Computed values

crystal & space group & theory & result \\
\hline
B2 SrTe & - & r2SCAN and r2SCAN+rVV10 & total (electronic + ionic) dielectric constant 23.7 \\
LiC$_5$H$_3$O$_2$N$_4$·2H$_2$O & P1, #1 & r2SCAN and r2SCAN+rVV10 & largest linear electro-optic coefficient 1.93 pm/V; largest product of the cubed refractive index and the Pockels coefficient 9.73 pm/V; largest n³r divided by the dielectric constant along the field 2.37 pm/V \\